Computed values

r2SCAN gives CoSn4 in Ccce a volume of 22 Å³/atom.
r2SCAN predicts that Ti4GaC2 in R-3m has a volume of 13 Å³/atom.